First-principles data

Compound, Symmetry, Functional, Remark, ΔHf [eV/atom]
Ta₂Pt₂SiGe, #6, RPA@r2SCAN, -, -0.44
MgZnHg₄S₆, #8, WC, doubtful: it includes the strain energy of another functional's geometry, -0.67
ScRh2Ga4, R-3m, optB88-vdW, doubtful: it includes the strain energy of another functional's geometry, -0.60
Pb₂Zn₃HgTe₆, #12, DFT-r2SCAN, -, -0.27
Bi₄Ga₄Se₈TeS₃, #6, rev-vdW-DF2, -, -0.43
Hf₅C₄Se, #166, DFT-r2SCAN, -, -1.17
Hf₃Sn, #63, vdW-DF3-opt1, doubtful: it includes the strain energy of another functional's geometry, -0.27
TaNbAsP, #8, DFT-r2SCAN, -, -0.89
MoRu₈, #139, PET-MAD-S 1.6 (machine-learned potential), -, 0.10
Ge₄SSe₂Te, #119, WC, doubtful: it includes the strain energy of another functional's geometry, -0.18
InGa₂Al₂P₅, #119, DFT (LDA), doubtful: it includes the strain energy of another functional's geometry, -0.43
SrCaPtCuAl4, P1, DFT-HSE06, doubtful: it includes the strain energy of another functional's geometry, -0.60
Y₂CoIr₂Ni, #12, MACE-MPA-0 (machine-learned potential), -, -0.60
Ga2Al4AsSb5, P3m1, DFT-HSE06, -, -0.31
ordered PbSe₀.₅Te₀.₅, #74, MACE-MPA-0 (machine-learned potential), -, -0.48
ordered Ba₀.₂₅Ca₀.₇₅S, #123, MS0, -, -2.27
ZrMnRh2, P4/mmm, DFT-r2SCAN, doubtful: it includes the strain energy of another functional's geometry, -0.76
Fe₇Co₂Al₃, #12, PET-OMat-S (machine-learned potential), -, -0.24
ordered Sn₁.₅Si₁.₅N₄, #6, PET-OMAD-S (machine-learned potential), -, -0.41
PtZn2Ge, P63/mmc, DFT (LDA), doubtful: it includes the strain energy of another functional's geometry, -0.25
inverse Heusler Fe₂CoGe, -, MACE-MPA-0 (machine-learned potential), -, -0.13
PbGe₃S₂Te₂, #166, MACE-MPA-0 (machine-learned potential), -, -0.21
OsNiF₆, #148, DFT-r2SCAN, -, -1.96
Cd₃Zn₅S₆Te₂, #156, DFT-HSE06, -, -0.77